At the HSE06 level, Pt₂Ag₃ (space group I4/mmm, No. 139) shows a lowest optical phonon frequency at Γ (imaginary shown as negative) of 51.76 cm⁻¹.
According to PBEsol, fluorite-type nickel disilicide has a lowest optical phonon frequency at Γ (imaginary shown as negative) of 310.0 cm⁻¹.